First-principles data

β-brass (CuZn) (space group Pm-3m); r²SCAN; total magnetic moment per atom 0.0 μB/atom
tetragonal F4 La1 Li1 (space group I41/a); Slack's formula on r2SCAN's elastic constants; phonon thermal conductivity at T = 300 K (Slack model) 1.4 W/(m K)